At the LAK on r2SCAN geometries level, a Ga atom (bonded to 5 O; 3.81 Å from the defect) at interstitial H (charge +1; as a hydroxyl; nearest metals Zn at 2.5 Å, Zn at 2.5 Å, In at 2.6 Å, In at 2.8 Å and In at 3.1 Å) in am-InGaZnO4 (remark: such values missed their lab check; a learned potential made the glass; includes a lasting rearrangement of the glass) shows a NQCC C_Q for Ga-71 of -13.1 MHz.